1. LiIr2Sb [Fm-3m]: r2SCAN meta-GGA computed band gap 0.0 eV